With CCSD(T)//ωB97X-D3(BJ), we obtain for gaseous OsOF3 (name: trifluorooxoosmium) (remark: not checked against measurements) a vertical ionization energy of 11.37 eV, an adiabatic ionization energy of 10.70 eV, a vertical electron affinity of 3.06 eV, an adiabatic electron affinity of 3.57 eV and an anion vertical detachment energy of 3.83 eV.

Calculations on O on P's site in zinc-blende InP (F-43m) (charge -1, no free-carrier scattering, 1e20 defects/cm³) with r2SCAN + T-matrix and Boltzmann transport (remark: this method missed its lab check on dopants that give free carriers) yield a mean phonon-defect scattering rate from the mass change alone (0.5 THz) of 0.00085 ns⁻¹, a mean phonon-defect scattering rate from the mass change alone (1 THz) of 0.017 ns⁻¹, a mean phonon-defect scattering rate from the mass change alone (1.5 THz) of 0.14 ns⁻¹, a mean phonon-defect scattering rate from the mass change alone (2 THz) of 0.73 ns⁻¹ and a mean phonon-defect scattering rate from the mass change alone (3 THz) of 0.56 ns⁻¹.